With r2SCAN+rVV10+SOC, we obtain for a neutral Y vacancy (VY) in BiGe$_{2}$Y$_{2}$ [#127] (pure-element reservoirs, 30-atom supercell) (remark: doubtful) a defect formation energy of 2.57 eV.
With HSE06, we obtain for a neutral La vacancy (site 3 of 5) in La12Y3In [P4/mmm] (32-atom cell, from the pure elements) (remark: doubtful: it includes the strain energy of another functional's geometry) a defect formation energy of 1.11 eV.
With GGA-PBEsol, we obtain for a neutral Fe vacancy (VFe) (next to 6 Fe, 4 Ti and 4 Zr) in Fe$_{3}$Ti$_{2}$Zr [#123] (pure-element reservoirs, 54-atom supercell) (remark: doubtful) a defect formation energy of 1.31 eV.
With SevenNet-0 (machine-learned potential), we obtain for the neutral Sc self-interstitial (Sc$_{i}$) in Ba$_{2}$HfO$_{6}$Sc [#225] (pure-element reservoirs, 30-atom supercell) a defect formation energy of -5.92 eV.
Calculations on a neutral Br vacancy (VBr) in BrInO$_{4}$Sb$_{2}$ [#123] (pure-element reservoirs, 32-atom supercell) with PBEsol+D3(BJ) (remark: doubtful: it includes the strain energy of another functional's geometry) yield a defect formation energy of 3.41 eV.
With GGA-PBEsol, we obtain for a neutral Se vacancy (VSe) (next to 4 Mo) in Mo$_{6}$NaSe$_{8}$ [#148] (pure-element reservoirs, 30-atom supercell) a defect formation energy of 3.17 eV.
With r2SCAN+SOC, we obtain for a neutral chlorine vacancy (site 2 of 3) in Cl5 I1 Ru2 [Amm2] (32-atom simulation cell, with respect to the elemental phases) (remark: doubtful: it includes the strain energy of another functional's geometry) a defect formation energy of 2.59 eV.
With PET-OMat-S (machine-learned potential), we obtain for a neutral Mo antisite on the W site (MoW) (next to 3 As and 4 P) in ordered W$_{0.5}$Mo$_{0.5}$P$_{1.25}$As$_{0.75}$ [#8] (pure-element reservoirs, 36-atom supercell) a defect formation energy of -0.53 eV.
Calculations on a neutral Al-on-Ir antisite in IrCuAl2 [Cmme] (32-atom cell, from the pure elements) with vdW-DF-cx (remark: doubtful: it includes the strain energy of another functional's geometry) yield a defect formation energy of 4.36 eV.
Calculations on a neutral Ag vacancy (VAg) (5-fold site) in Ag$_{3}$AlCa$_{2}$Sn$_{4}$ [#115] (pure-element reservoirs, 30-atom supercell) with PET-OMat-S (machine-learned potential) yield a defect formation energy of 0.28 eV.
Calculations on the neutral In self-interstitial (In$_{i}$) in Ba$_{3}$ClInSe$_{4}$ [#140] (pure-element reservoirs, 36-atom supercell) with HSE06 (remark: doubtful: it includes the strain energy of another functional's geometry) yield a defect formation energy of 2.84 eV.
With AM05, we obtain for a neutral Sn antisite on the Zn site (SnZn) in BaSb$_{2}$SnZn [#9] (pure-element reservoirs, 30-atom supercell) (remark: doubtful: it includes the strain energy of another functional's geometry) a defect formation energy of 0.46 eV.
Calculations on a neutral Si vacancy in SiP [P-3m1] (36-atom cell, P-rich) with r2SCAN-L (remark: doubtful: it includes the strain energy of another functional's geometry) yield a defect formation energy of 2.28 eV.
With GGA-PBEsol, we obtain for a neutral Pb-on-Se antisite (site 3 of 4) in MgPb7Se8 [P-1] (32-atom cell, from the pure elements) (remark: doubtful) a defect formation energy of 3.08 eV.
Calculations on a neutral In vacancy (VIn) (site 2 of 3) in In$_{5}$Sc$_{3}$ [#65] (In-rich case, periodic cell with 32 atoms) with vdW-DF3-opt2 (remark: doubtful: it includes the strain energy of another functional's geometry) yield a defect formation energy of 1.57 eV.
Calculations on a neutral S vacancy (VS) (2-fold site) in AlGaS$_{2}$Se [#8] (pure-element reservoirs, 30-atom supercell) with PET-OMat-S (machine-learned potential) yield a defect formation energy of 1.79 eV.